DFT results

| crystal | method | remark | electronic reaction energy [eV] | reaction free energy with each gas at 1 bar (200 °C) [eV] | reaction free energy with each gas at 1 bar (300 °C) [eV] | reaction free energy with each gas at 1 bar (400 °C) [eV] |
|---|---|---|---|---|---|---|
| overall reaction MoI4(g) + 4 BH3(g) → Mo(s) + 4 BH2I(g) + 2 H2(g) | RPBE//rev-vdW-DF2 | this method missed its lab check, putting depositions too far uphill | -1.52 | -2.18 | -2.29 | -2.41 |